First-principles data

We ran SG4 on Ag2LaSn2 [I4/mmm, tetragonal] and found that its formation energy is -0.52 eV per atom.
We ran SOGGA11 on Cu2MgY [P63/mmc, hexagonal] and found that its formation energy is -0.26 eV per atom.
We ran DFT (PBEsol) on Mg4Se5Y [I4/mmm, tetragonal] and found that its formation energy is -1.34 eV per atom.
When Ag3Mg4Ru [P4/mmm, tetragonal] is calculated with DFT (r2SCAN), the formation energy is -0.11 eV per atom.
We ran RPA@r2SCAN on ZrIrAs [P4/nmm] and found that its formation energy is -0.51 eV per atom.
We ran RPA@r2SCAN on SrI2 [P63/mmc] and found that its formation energy is -1.91 eV per atom. As measured, SrI2 (Pbca) has a formation enthalpy of -135.5 kcal/mol (298 K).
When cesium vanadium trichloride (CsVCl3) [P63/mmc, hexagonal] is calculated with DFT (r2SCAN) (remark: doubtful: the run may have ended in a false, metastable or unconverged electronic or spin state), the formation energy is -1.92 eV per atom.
We ran WC on CdHgMg4S6 [P1, triclinic] (remark: doubtful: it includes the strain energy of another functional's geometry) and found that its formation energy is -1.10 eV per atom.
We ran DFT (PBEsol) on As4Ga3N4Sb5 [R3m, rhombohedral] and found that its formation energy is 0.29 eV per atom.
We ran WC on Ge5Si3 [R3m, rhombohedral] (remark: doubtful: it includes the strain energy of another functional's geometry) and found that its formation energy is 0.02 eV per atom.
We ran BEEF-vdW on CoFe4Mn3 [P2/m, monoclinic] (remark: doubtful: it includes the strain energy of another functional's geometry) and found that its formation energy is 0.11 eV per atom.
When As4BeGeSiZn [C2, monoclinic] (C2 order) is calculated with DFT (r2SCAN), the formation energy is -0.25 eV per atom.
We ran MACE-MPA-0 (machine-learned potential) on Cu2Fe5Rh [I4/mmm, tetragonal] and found that its formation energy is 0.08 eV per atom.
When Cl5Cs3Mn [I4/mcm, tetragonal] is calculated with DFT (PBEsol), the formation energy is -1.76 eV per atom.
We ran HSE06+D3(BJ) on C3H7NO2Te [P212121] (remark: doubtful: it includes the strain energy of another functional's geometry) and found that its formation energy is -0.39 eV per atom.
We ran DFT (r2SCAN) on Be2HgSeTe2 [C222, orthorhombic] and found that its formation energy is -0.20 eV per atom.
When Fe5V [Cmmm, orthorhombic] is calculated with DFT (r2SCAN) (remark: doubtful), the formation energy is -0.09 eV per atom.
When EuCa6 [R-3] is calculated with hybrid DFT (HSE06), the formation energy is 0.02 eV per atom.
We ran OFR2 on Re3Si [Pm-3n, cubic] and found that its formation energy is 0.25 eV per atom. When Re3Si (phase not stated) is measured, the formation enthalpy is -51.7 kJ/mol (298 K).
When MgO12Ta5 [C2, monoclinic] is calculated with hybrid DFT (HSE06) (remark: doubtful: it includes the strain energy of another functional's geometry), the formation energy is -2.65 eV per atom.
We ran DFT (PBEsol) on La2Pt3RhSi4 [P-4m2, tetragonal] and found that its formation energy is -1.17 eV per atom.
We ran DFT (r2SCAN) on Au2GeTe3 [Imm2, orthorhombic] and found that its formation energy is -0.04 eV per atom.
We ran MACE-MPA-0 (machine-learned potential) on In3Ti4W [P4/mmm, tetragonal] and found that its formation energy is -0.15 eV per atom.
When HfTaFe4 [P-3m1] is calculated with DFT (PBEsol) (remark: doubtful), the formation energy is -0.30 eV per atom.
When AuHgSc [P63/mmc, hexagonal] is calculated with DFT (r2SCAN), the formation energy is -0.62 eV per atom.
We ran vdW-DF2 on CuPdTi4 [P4/mmm, tetragonal] and found that its formation energy is -0.28 eV per atom.
We ran DFT (r2SCAN) on AuIn2Ir11Sc2 [I4/mmm, tetragonal] (remark: doubtful: it includes the strain energy of another functional's geometry) and found that its formation energy is -0.28 eV per atom.
When W2Hf3C5 [R-3m] is calculated with r2SCAN-L (remark: doubtful: it includes the strain energy of another functional's geometry), the formation energy is -0.60 eV per atom.
We ran DFT (r2SCAN) on Pd2ZnZr [P63/mmc, hexagonal] and found that its formation energy is -0.69 eV per atom.
We ran revTPSS on HgLi2S2Se2Sn [Fmm2, orthorhombic] and found that its formation energy is -0.75 eV per atom.
We ran DFT (r2SCAN) on Ir3Ni3W2 [P-6m2, hexagonal] (remark: doubtful: it includes the strain energy of another functional's geometry) and found that its formation energy is -0.19 eV per atom.
We ran rVV10 on C2HfTa [C2/m, monoclinic] (remark: doubtful: it includes the strain energy of another functional's geometry) and found that its formation energy is -0.79 eV per atom.